freestanding (001)-oriented Hf0.5Zr0.5O2 thin film 6 cation layers thick, cut from the ferroelectric orthorhombic Pca2_1 phase, c polar axis, Hf and Zr ordered in alternate planes, 1×2 lateral cell, 2 pairs of OH⁻ (positive face) and H⁺ (negative face), 2 In at Hf sites plus 1 O vacancy per 53 Å² cell, dopants in the surface cation layer of the negative face
functional: r2SCAN on r2SCAN+rVV10 geometries
remark: not checked against measurements; includes a lasting rearrangement of the host; sensitive to the arrangement of H
change in E_vac(positive polar face) − E_vac(negative polar face) due to doping: -0.04 eV